1. rhombohedral SnCo4Ti2Si (R-3m): DFT-PBE atomic volume 13.0 Å^3/atom
2. monoclinic CdMgSi2P4 (Pc): DFT-r2SCAN atomic volume 21.1 Å^3/atom
3. tetragonal CdLa2O2Se2 (P42/nmc): DFT-r2SCAN atomic volume 22.3 Å^3/atom
4. PbScSnF7 (P4/nmm): r2SCAN+rVV10 atomic volume 15.8 Å^3/atom
5. orthorhombic ZnCuBS3 (C2221): HSEsol atomic volume 15.5 Å^3/atom
6. GaV2N MAX phase, without spin polarization: DFT-r2SCAN atomic volume 11.5 Å^3/atom
7. Cr2TiSe4 (C2/m): DFT-r2SCAN atomic volume 20.3 Å^3/atom
8. orthorhombic Cu2NaO3 (Cmmm): DFT-r2SCAN atomic volume 11.7 Å^3/atom
9. monoclinic Al3GaRu2 (C2): DFT-r2SCAN atomic volume 13.8 Å^3/atom
10. ilmenite-type zinc metastannate: DFT-r2SCAN atomic volume 11.4 Å^3/atom
11. monoclinic Lu2CaTe4 (C2/m): r2SCAN+rVV10 atomic volume 33.5 Å^3/atom
12. tetragonal In2Zr (I41/amd): DFT-r2SCAN atomic volume 22.1 Å^3/atom